Compound	Symmetry	System	Method	Calculated band gap [eV]
titanium(II) selenide (TiSe)	No. 62	(001) facet, 9.4 Å thick film	PW91	0.0